crystal	space group	functional	ΔE_f [eV per atom]
tetragonal PrCu4Ga8	I4/mmm	DFT-r2SCAN	-0.2
trigonal Cu2Zn	P-3m1	DFT-r2SCAN	0.0
antiperovskite Sc3AlC	Pm-3m	r²SCAN+rVV10	-0.7
orthorhombic Ti3VC4	Cmmm	DFT-r2SCAN	-0.9
triclinic La8MgGa7O24	P-1	DFT-HSE06	-2.8
hexagonal Ba5Nb3O12F	P63/m	r²SCAN+rVV10	-3.3
monoclinic Ti5NbC4	C2/m	DFT-r2SCAN	-0.8
cubic actinium trihydride	Fm-3m	optB86b-vdW	-0.6
tetragonal FeAlGe	I4mm	DFT-r2SCAN	0.0
Nb2BN	Cmcm	DFT-PBEsol	-1.1
cubic IrGa2	Fm-3m	DFT-r2SCAN	-0.4
trigonal LaTiSbO6	P312	DFT-r2SCAN	-2.8